Computed values

Crystal; Space group; Method; Remark; Energy of mixing from TiO2 and GeO2 in the P63/mmc structure [meV/atom]
Ge1 O4 Ti1; P63mc; HSE; doubtful: it includes the strain energy of another functional's geometry; -53.16